Calculated properties

orthorhombic ordered Zr0.5Ti0.5Se0.5S1.5 (Amm2) was studied in GGA-PBE (remark: doubtful: it includes the strain energy of another functional's geometry), where its energy of mixing from ZrTiS4 and ZrTiSe4 in the Cmmm structure equals -2.781 meV/atom.